DFT results

HfSi3O8 [#71]
functional: MACE-MPA-0 (machine-learned potential)
formation energy: -2.9 eV per atom

Sc3InGa2Al2O12 [#146]
functional: MACE-MPA-0+D3(BJ) (machine-learned potential)
elastic Debye temperature: 634.9 K

Ta6NbC7 [#166]
functional: SevenNet-0 (machine-learned potential)
shear modulus (Hill average): 128.3 GPa
Young's modulus (Hill average): 338.3 GPa
elastic constant C11: 472.2 GPa
elastic constant C12: 208.6 GPa
elastic constant C13: 251.8 GPa
elastic constant C33: 426.7 GPa

VMoS4 [#2]
functional: PBE
density of states within about 0.4 eV of the Fermi level: 0.542 states/eV per atom